initially bare TiN(100), then modified (N replaced by O: 11.2 per nm²), recoil ejection of O from the surface, kick along the outward normal to the O atom, which has 4 O-Ti bonds to the surface and is outermost, 0.71 nm² cell at 0 K
functional: r2SCAN
average O-Ti bond length to the surface before the kick: 2.10 angstrom
net Bader charge of the kicked oxygen atom prior to recoil: -1.34 e
average net atomic charge (Bader) per Ti atom bonded to it before the recoil is applied: 1.46 e